crystal	symmetry	system	experiment	functional	result
Rb₂Zn₃GeAs₄	C222	-	-	r2SCAN	density 4.94 g cm⁻³; energy relative to competing phases 22 meV/atom; E_coh per atom 2.54 eV atom⁻¹; DOS at the Fermi level 0.07 per eV per atom
FeNi2	I41/amd	-	FeNi2 (awaruite, Pm-3m): density 8.1 g/cm³ (natural mineral, specific gravity, minor Co, S and SiO2)	r2SCAN	density 8.73 g cm⁻³; energy relative to competing phases 15 meV/atom; E_coh per atom 4.76 eV atom⁻¹; DOS at the Fermi level 0.95 per eV per atom
TiSn2O6	P42/mnm	-	-	r2SCAN+rVV10	density 6.14 g cm⁻³; energy relative to competing phases 31 meV/atom; E_coh per atom 5.61 eV atom⁻¹
orthorhombic molybdenum digermanide	-	-	MoGe2 (β, MoSi2 type, I4/mmm): density 8.91 g/cm³ (calculated from X-ray cell)	PBEsol	density 8.63 g cm⁻³; energy relative to competing phases -130 meV/atom; DOS at the Fermi level 0.13 per eV per atom
Fe₅Al₃	Im3̄m	-	-	r2SCAN	density 5.99 g cm⁻³; energy relative to competing phases 101 meV/atom; E_coh per atom 4.39 eV atom⁻¹; DOS at the Fermi level 0.78 per eV per atom
Cu15Mg8Ge8MoTe32	I-4	-	-	r2SCAN+rVV10	density 5.42 g cm⁻³; energy relative to competing phases 81 meV/atom; E_coh per atom 3.32 eV atom⁻¹; DOS at the Fermi level 0.19 per eV per atom
Eu₃CdO	Pm3̄m	-	-	r2SCAN	density 7.57 g cm⁻³; energy relative to competing phases 2 meV/atom; E_coh per atom 3.46 eV atom⁻¹; DOS at the Fermi level 1.24 per eV per atom
ZrNb₅C₅	C2/m	-	-	PBEsol	density 7.64 g cm⁻³; energy relative to competing phases 49 meV/atom; DOS at the Fermi level 0.34 per eV per atom
Na₂Fe(SO₄)F₃	P2₁/m	-	-	r2SCAN+U	density 3.12 g cm⁻³; energy relative to competing phases 3 meV/atom
Y₂Ni₂Au	Cmmm	-	-	r2SCAN	density 8.59 g cm⁻³; energy relative to competing phases 18 meV/atom; E_coh per atom 4.77 eV atom⁻¹; DOS at the Fermi level 0.73 per eV per atom
MgAlH₅	C222₁	-	-	r2SCAN	density 1.50 g cm⁻³; energy relative to competing phases 9 meV/atom; E_coh per atom 2.57 eV atom⁻¹
Nb₃MoSe₈	P6₃/mmc	-	-	r2SCAN+rVV10	density 6.48 g cm⁻³; energy relative to competing phases 16 meV/atom; E_coh per atom 4.92 eV atom⁻¹; DOS at the Fermi level 0.53 per eV per atom
CrVW₂O₈	Cmmm	-	-	r2SCAN+U	density 7.67 g cm⁻³; energy relative to competing phases -1 meV/atom
BaPdZn	P2₁/m	no spin	-	r2SCAN	density 6.67 g cm⁻³; E_coh per atom 3.05 eV atom⁻¹; DOS at the Fermi level 0.481 per eV per atom
Mg₂HgTe₃	Cc	-	-	r2SCAN	density 5.10 g cm⁻³; energy relative to competing phases 11 meV/atom; E_coh per atom 2.55 eV atom⁻¹
CuAlTe2	I-42d	-	density 5.5 g/cm³ (chalcopyrite)	PBEsol	density 5.35 g cm⁻³; energy relative to competing phases -28 meV/atom
Li₂CuSb	F4̄3m	-	-	r2SCAN+rVV10	density 5.36 g cm⁻³; energy relative to competing phases 32 meV/atom; E_coh per atom 3.01 eV atom⁻¹
LaGaSn	Cmcm	-	-	r2SCAN+rVV10	density 6.44 g cm⁻³; energy relative to competing phases 285 meV/atom; E_coh per atom 4.12 eV atom⁻¹; DOS at the Fermi level 0.94 per eV per atom
RaSm2W4O16	C2/c	-	-	HSE06	density 7.46 g cm⁻³; energy relative to competing phases 14 meV/atom
Cd2Ga2O5	Pbca	-	-	r2SCAN	density 6.75 g cm⁻³; energy relative to competing phases 43 meV/atom; E_coh per atom 4.13 eV atom⁻¹
Pr₃Ni	Pnma	-	-	r2SCAN	density 6.75 g cm⁻³; energy relative to competing phases -4 meV/atom; DOS at the Fermi level 0.93 per eV per atom
Mg₃Rh₂Hg	P3̄m1	-	-	r2SCAN	density 8.25 g cm⁻³; energy relative to competing phases 37 meV/atom; E_coh per atom 3.15 eV atom⁻¹; DOS at the Fermi level 0.59 per eV per atom
CeCo₃B₂	P6/mmm	-	-	r2SCAN	density 8.53 g cm⁻³; energy relative to competing phases -13 meV/atom; E_coh per atom 5.48 eV atom⁻¹; DOS at the Fermi level 0.42 per eV per atom
Ca₃CdO₄	Cmmm	-	-	r2SCAN	density 4.55 g cm⁻³; energy relative to competing phases 1 meV/atom; E_coh per atom 5.07 eV atom⁻¹
LiNbO3-type zinc metastannate	-	-	-	r2SCAN	density 6.84 g cm⁻³; energy relative to competing phases 32 meV/atom; E_coh per atom 4.36 eV atom⁻¹
Ca7BiSi8Te8O48	P312	-	-	r2SCANh	density 4.87 g cm⁻³; energy relative to competing phases 52 meV/atom
Cs₁₆ClF₁₅	Fm3̄m	-	-	r2SCAN	density 5.09 g cm⁻³; energy relative to competing phases 83 meV/atom; E_coh per atom 3.52 eV atom⁻¹
Ba2Co3O8	R-3m	-	-	r2SCAN	density 5.61 g cm⁻³; energy relative to competing phases 194 meV/atom; E_coh per atom 4.81 eV atom⁻¹
NaLa₂TaO₆	P2₁/c	-	-	r2SCAN+rVV10	density 7.01 g cm⁻³; energy relative to competing phases -8 meV/atom; E_coh per atom 6.89 eV atom⁻¹
BaLaCuSe₃	Pnma	-	-	r2SCAN+rVV10	density 6.08 g cm⁻³; energy relative to competing phases -47 meV/atom; E_coh per atom 5.00 eV atom⁻¹
Co₁₆SnSi₁₅	Fm3̄m	-	-	r2SCAN	density 7.09 g cm⁻³; energy relative to competing phases 201 meV/atom; E_coh per atom 4.90 eV atom⁻¹; DOS at the Fermi level 0.41 per eV per atom
TiGeTe₄	Cmc2₁	-	-	r2SCAN+rVV10	density 6.17 g cm⁻³; energy relative to competing phases 8 meV/atom; E_coh per atom 3.60 eV atom⁻¹